DFT results

HF2⁻-mediated Si–N bond scission in the SiCN model cluster SiF3-NHCH3 in water (3 further explicit waters, etchant at 1 mol/L, associative path) was studied in ωB97M-V/SMD//B3LYP-D4 (remark: this method missed its lab check), where its G_rel of the reactant complex (RC) at 25 °C, with the infinitely separated reactants set to zero equals 27.0 kJ mol⁻¹, its free energy of intermediate 1 (adduct) at 25 °C with respect to the separated reactants equals -20.2 kJ mol⁻¹, its TS2 free energy vs. free reactants (2 H transfers, 25 °C) equals -5.9 kJ mol⁻¹, its Gibbs free energy of the second intermediate (adduct) relative to the separated reactants at 25 °C equals -57.4 kJ mol⁻¹, its G(TS3, Si-F forming) − G(separated reactants) at 25 °C equals -39.6 kJ mol⁻¹ and its Gibbs energy of the third reaction intermediate (adduct) minus the summed Gibbs energies of the individual reactants at 25 °C equals -116.8 kJ mol⁻¹. Within LC-ωPBE-D3(BJ)/SMD//B3LYP-D4, the aqueous cleavage of the Si-O bond of Si(OSiH3)(CH3)2-OSiH3 (a cluster model of a low-k organosilicate) by OH⁻ with N(CH3)4⁺ (3 further explicit waters, etchant at 1 mol/L, its parts already together, associative path) (remark: this method missed its lab check) is found to have a G_rel of the reactant complex (RC) at 25 °C, with the infinitely separated reactants set to zero of 27.4 kJ mol⁻¹, a free energy of the Si–O bond-forming transition state TS1 relative to the isolated reactants at 25 °C of 63.6 kJ mol⁻¹, a G(adduct intermediate) − G(separated reactants) at 25 °C of 39.7 kJ mol⁻¹, a Gibbs free energy change ΔG on going from the separated reactants to the second TS (Si–O scission) at 25 °C of 52.8 kJ mol⁻¹ and a Gibbs free energy change from the separated reactants to the product complex at 25 °C of -5.2 kJ mol⁻¹.